Simulation summary

With DFT-PBEsol, we obtain for hexagonal Y3CuAl5(10-10) surface in P-62m, hexagonal (18.1 Å thick film) a density of electronic states g(E) within roughly 0.2 eV on either side of the Fermi level of 0.431 states/eV per atom.
With optB88-vdW, we obtain for hexagonal Ta2RuN3(10-10) surface in P-62m, hexagonal (17.7 Å thick film) a density of electronic states g(E) within roughly 0.2 eV on either side of the Fermi level of 0.578 states/eV per atom.
Calculations on orthorhombic NbV2W3Mo6(010) surface in Cmmm, orthorhombic (14.0 Å thick film) with DFT-HSE06 yield a density of electronic states g(E) within roughly 0.2 eV on either side of the Fermi level of 0.579 states/eV per atom.
Calculations on the (10-10) surface of YNb2B6 in P6/mmm (4.7 Å film) with r2SCAN+SOC yield a density of electronic states g(E) within roughly 0.2 eV on either side of the Fermi level of 0.500 states/eV per atom.
Calculations on a (100) film of Mn2AlSi (about 8 Å thick (on the ordered crystal's own axes), with Ga for the outermost Al) with DFT-HSE06 yield a density of electronic states g(E) within roughly 0.2 eV on either side of the Fermi level of 0.313 states/eV per atom, a spin polarisation near the Fermi level of -4.15 % and a largest single-site spin moment (m_max) of 3.714 μB.
With BEEF-vdW, we obtain for the (110) surface of SrY4Se5 in C2/m (7.7 Å film) a density of electronic states g(E) within roughly 0.2 eV on either side of the Fermi level of 0.624 states/eV per atom.
With DFT-HSE06, we obtain for a slab cut parallel to the (110) plane of La2Sc (ca. 10 Å thick, outermost lanthanum exchanged for yttrium) a density of electronic states g(E) within roughly 0.2 eV on either side of the Fermi level of 1.337 states/eV per atom.
Calculations on monoclinic In6Ga2Bi(010) surface in C2/m, monoclinic (7.0 Å thick film) with DFT (LDA) yield a density of electronic states g(E) within roughly 0.2 eV on either side of the Fermi level of 0.457 states/eV per atom.
With r2SCAN+SOC, we obtain for an atomically thin sheet of monoclinic IrPt2S6 in C2/m, monoclinic (2 layers thick) a density of electronic states g(E) within roughly 0.2 eV on either side of the Fermi level of 0.372 states/eV per atom.
With DFT-PBEsol, we obtain for hexagonal PtAu3(11-20) surface in P-6m2, hexagonal (4.2 Å thick film) (remark: doubtful) a density of electronic states g(E) within roughly 0.2 eV on either side of the Fermi level of 0.648 states/eV per atom.
Calculations on a (110) film of RhPdZnGa (about 8 Å thick) with rev-vdW-DF2 (remark: doubtful) yield a density of electronic states g(E) within roughly 0.2 eV on either side of the Fermi level of 0.379 states/eV per atom.
Calculations on rhombohedral Ni3Se2(10-10) surface in R32, rhombohedral (6.9 Å thick film) with MS1 yield a density of electronic states g(E) within roughly 0.2 eV on either side of the Fermi level of 0.695 states/eV per atom.
With HSE12, we obtain for LiReO3 in R3c a density of electronic states g(E) within roughly 0.2 eV on either side of the Fermi level of 0.345 states/eV per atom.
Calculations on the (110) surface of TaMo10 in C2/m (8.3 Å film) with r2SCAN+SOC yield a density of electronic states g(E) within roughly 0.2 eV on either side of the Fermi level of 0.858 states/eV per atom.
With OFR2, we obtain for trigonal Ca2IrZn6(0001) surface in P-3m1, trigonal (11.9 Å thick film) (remark: doubtful) a density of electronic states g(E) within roughly 0.2 eV on either side of the Fermi level of 0.453 states/eV per atom.
Calculations on orthorhombic WAg in Cmme, orthorhombic with DFT (LDA) yield a density of electronic states g(E) within roughly 0.2 eV on either side of the Fermi level of 0.514 states/eV per atom and a mean carrier speed at the Fermi energy of 5.521 10⁵ m/s.